Calculated properties

DFT (PBEsol) gives Bi6Ga5In (P3m1) (ε_biax = -3% in the (0001) plane) a lowest zone-center optical phonon frequency (negative if imaginary) of 17.35 cm^-1.

optB88-vdW gives Al3InAs2Sb2 (R3m) a calculated Eg^dir of 0.218 eV.